Task: estimate the DFT (PBEsol) result for Va_Ca⁰ in β-CaB₂H₈ [P4₂/m] (cell size N_atoms = 44).
Answer: net spin magnetisation per cell 2 μ_B and largest atomic spin magnetic moment 0.072 μ_B